{"formula": "YC (yttrium monocarbide)", "sg": "C2/m", "case": "(001) surface plane", "xc": "r2SCAN+rVV10", "surface energy [J/m²]": 0.96}
{"formula": "PtZn4", "sg": "P213", "case": "(111) surface", "xc": "DFT (r2SCAN)", "surface energy [J/m²]": 1.03}
{"formula": "TlNbSe3 (023)", "sg": "Cmc21", "xc": "r2SCAN+rVV10", "remark": "may be polar", "surface energy [J/m²]": 0.36}
{"formula": "Ca3Mg5Zn10 (130)", "sg": "Cc", "xc": "DFT (r2SCAN)", "surface energy [J/m²]": 0.90}
{"formula": "ordered ZnTe0.5Se0.5 (01-18)", "sg": "R3m", "xc": "r2SCAN+rVV10", "surface energy [J/m²]": 0.46}
{"formula": "CaNi3B (111)", "sg": "Pm-3m", "xc": "DFT (r2SCAN)", "surface energy [J/m²]": 1.34}
{"formula": "MgAl2Ta2O9", "sg": "Cc", "case": "(010) surface", "xc": "DFT (r2SCAN)", "surface energy [J/m²]": 1.70}
{"formula": "TlCuHfS3 (102)", "sg": "Pnma", "xc": "DFT (r2SCAN)", "surface energy [J/m²]": 0.37}
{"formula": "TiNiZn2 (100)", "sg": "F-43m", "case": "no spin", "xc": "DFT (r2SCAN)", "surface energy [J/m²]": 2.01}
{"formula": "Ir5Sn6Bi", "sg": "I4mm", "case": "(112) surface", "xc": "DFT (r2SCAN)", "surface energy [J/m²]": 1.16}
{"formula": "PbNb2O6 (lead metaniobate)", "sg": "P-3", "case": "(0001) surface plane", "xc": "DFT (r2SCAN)", "remark": "may be polar", "surface energy [J/m²]": 1.30}
{"formula": "NbNi (100)", "sg": "Fd-3m", "case": "no spin", "xc": "DFT (r2SCAN)", "surface energy [J/m²]": 2.63}
{"formula": "NbZn2 (11-20)", "sg": "P63/mmc", "xc": "DFT (r2SCAN)", "surface energy [J/m²]": 2.03}
{"formula": "MoCrB2 (013)", "sg": "Amm2", "xc": "DFT (r2SCAN)", "surface energy [J/m²]": 2.92}
{"formula": "Zn4In2As3I5", "sg": "Cmm2", "case": "(010) surface", "xc": "r2SCAN+rVV10", "surface energy [J/m²]": 0.61}
{"formula": "ordered In0.5Ga0.5S (11-20)", "sg": "P63mc", "xc": "r2SCAN+rVV10", "surface energy [J/m²]": 0.84}